crystal & space group & system & method & remark & result \\
\hline
trigonal CoCuAl & P3m1 & - & MACE-MPA-0 (machine-learned potential) & - & mean atomic volume 12.2 Å³ per atom \\
orthorhombic LaFeLu2O6 & Amm2 & - & PBE & doubtful & electron effective mass m* 4.47 m_0 \\
monoclinic AsTaBr8 & P2/m & - & LDA & - & electron effective mass m* 0.45 m_0 \\
hexagonal ZrMoP & P-62m & +1.6% biaxial strain in the (0001) plane & rSCAN & doubtful: it includes the strain energy of another functional's geometry & strain energy 1.377 meV atom⁻¹ \\
hexagonal MoHfS4 & P-6m2 & - & PBE+D3(BJ) & - & E_f -1.17 eV atom⁻¹ \\
orthorhombic ordered Co2Hf0.5Zr0.5Si2 & Cmmm & +3% biaxial strain in the (001) plane, other dimensions held & PBEsol & - & ⟨dNN⟩ 2.381 Å; distance from cobalt to the closest atom in its first coordination shell 2.257 Å; longest Co–neighbour distance in the first coordination sphere 2.258 Å \\
trigonal HgZn2S2Se & P3m1 & - & LDA & - & electron effective mass m* 0.07 m_0 \\
ZrAl2 & Fd-3m & - & PET-OMat-S (machine-learned potential) & - & mean atomic volume 17.8 Å³ per atom \\